Compound	Symmetry	System	Theory	Remark	Relaxation volume (charge -1, Fermi level at the valence band top) [Å³]	Relaxation volume (charge -1, Fermi level at the conduction band bottom) [Å³]	Slope of the formation energy with tensile biaxial strain in the (001) plane (charge -1, Fermi level at the valence band top) [meV/%]	Slope of the formation energy with tensile strain under uniaxial stress along [100] (charge -1, Fermi level at the valence band top, minimum over orientations) [meV/%]	Slope of the formation energy with tensile strain under uniaxial stress along [100] (charge -1, Fermi level at the valence band top, maximum over orientations) [meV/%]
α-quartz O2Si	P3221, No. 154	Hf–F complex (Hf_Si–F_i), in its lowest form at each charge	DD-r2SCAN	not checked against measurements	46.1	25.4	-245	-151	-63